Computed values

## free pair of neutral vanadium and niobium atoms, energies in the center-of-mass system, collision at zero impact parameter, lowest state found
scalar-relativistic LDA results
remark: not checked against measurements
distance of closest approach (at 1 eV): 1.460 Å
distance of closest approach (at 3 eV): 1.423 Å
distance of closest approach (at 10 eV): 1.333 Å
distance of closest approach (at 30 eV): 1.194 Å
distance of closest approach (at 100 eV): 0.991 Å
distance of closest approach (at 300 eV): 0.795 Å

## a 6-atom Ag cluster on α-cristobalite SiO2(101) with 4.9 F per nm², lowest form found, unreacted with the surface
rev-vdW-DF2 results
remark: the same calculation in r2SCAN+rVV10 missed its lab check; the program warned about an electronic state
energy to detach one atom as an isolated adatom: 2.21 eV

## P-doped Si3Ge (P-4m2, 1.56% of Ge sites substituted, 1.9×10²⁰ cm⁻³), non-SOC calculation, ordered alloy host at its undoped r2SCAN lattice constants, periodic neutral impurity array
r²SCAN results
remark: not checked against measurements; the sampled k-points may miss some valleys
Fermi level above the conduction band edge (undoped host with as many electrons in jellium): 0.225 eV

## Au2La [P6/mmm], structure optimized with r2SCAN
LAK + Boltzmann transport with a constant relaxation time results
remark: the same calculation in r2SCAN missed its lab check on Hall coefficients for a constant mean free path; the lattice has imaginary phonons at 295 K in one or more functionals
ordinary weak-field Hall coefficient at 295 K (negative if electron-like) (field along a): 0.231 ×10⁻¹⁰ m³/C
ordinary weak-field Hall coefficient at 295 K (negative if electron-like) (field along c): 1.02 ×10⁻¹⁰ m³/C
ordinary weak-field Hall coefficient at 295 K (negative if electron-like) (averaged over directions): 0.493 ×10⁻¹⁰ m³/C